Simulation summary

[r2SCAN+SOC] MgRh2W [P4/mmm], +1.5% equibiaxial strain in (100): calculated energy band gap = 0.00 eV